DFT results

HfO$_2$(001) (monoclinic, clean surface), surface Hf atom (bonded to 6 O, and to Cl of the adsorbate; 1.1 Å below the adsorbate-free surface's top heavy atom) beside reacted SiMe3Cl (split into C3H9Si (on O) and Cl (on Hf)), areal coverage of 0.95 per square nanometer | r2SCAN ΔSCF on r2SCAN+rVV10 geometries (remark: its lab check passed, but had no case like this; the surface is metastable, as it has a lower form; other products may be lower; less sure for a transition metal in a compound) | Hf 4f7/2 binding energy shift relative to the substrate peak: -0.12 eV | initial-state term of ΔE$_B$(Hf 4f7/2) relative to the substrate line: -0.21 eV | final-state (screening) contribution to the Hf 4f7/2 binding energy shift from the substrate line: 0.09 eV
α-cristobalite SiO2(101) with 4.9 single silanols per nm², Hf atom (in C12H15HfO; bonded to O and 10 C, and to O of the surface) of the adsorbed product of the step O-Hf(MeCp)2(OMe)* + H2O + H2O → O-Hf(MeCp)2(OH)* + MeOH + H2O (earlier: Hf(MeCp)2Me(OMe) binds at O-H and loses Me as CH4), coverage 0.61 per nm² | PBEsol ΔSCF on r2SCAN+rVV10 geometries (remark: not checked against measurements; the product may have lower forms; less sure for a transition metal in a compound) | core-level Hf 4f7/2 binding-energy shift (relative to Hf bonded to O and 11 C in gaseous Hf(MeCp)2Me(OMe)): 1.05 eV